Computed values

DFT-PBEsol gives InSnSb (P3m1) (remark: without LO-TO splitting) a maximum zone-center phonon frequency (no LO-TO splitting) of 122 1/cm.
PBEsol0 gives an Ag substitutional on Se (AgSe) (site 2 of 2) in beta-SeO₂ (1-in-8 replacement) (remark: doubtful) a net spin magnetisation per cell of 0.500 μ_B and a largest local spin magnetic moment μ_spin of 0.276 μ_B.
DFT-PBEsol predicts that Ag substituting for Pd in Zr3PtPd2Zn3 (P31m) (1 in 6) has a density of electronic states g(E) within roughly 0.4 eV on either side of the Fermi level of 0.709 states/eV per atom.
DFT-PBEsol predicts that the (112̄0) facet of AuPd₂RhMg₄ (R3̄m) (11.1 Å slab) has a density of electronic states g(E) within roughly 0.2 eV on either side of the Fermi level of 0.372 states/eV per atom.
vdW-DF2 gives Pt₇ZnV (Imm2) a density of electronic states g(E) within roughly 0.4 eV on either side of the Fermi level of 0.787 states/eV per atom.
DFT-r2SCAN predicts that a Zr substitutional on Ni (ZrNi) (8-fold site) in Ni₄Ti₃ (R3̄) (with 6.25% zirconium) has a density of electronic states g(E) within roughly 0.4 eV on either side of the Fermi level of 0.867 states/eV per atom.
DFT-r2SCAN gives an Au substitutional on Ni (AuNi) (next to 12 Ni) in Cu₂Ni₃Ru₂ (R3̄m) (with 8.33% gold) a density of electronic states g(E) within roughly 0.4 eV on either side of the Fermi level of 0.990 states/eV per atom, a spin polarisation of the electronic states near the Fermi level of -40.11 %, a net spin magnetisation per cell of 7.554 μ_B and a largest local spin magnetic moment μ_spin of 0.787 μ_B.
DFT-PBEsol gives a Zr substitutional on Y (ZrY) in Pt₉Y₂Sb (P4/mmm) (1-in-4 replacement) a density of electronic states g(E) within roughly 0.4 eV on either side of the Fermi level of 0.441 states/eV per atom.